Simulation summary

SrCa2Y (P4/mmm) / DFT (r2SCAN) / NN Ca–Y separation 3.72 angstrom / shortest Sr–Sr bond length 3.97 angstrom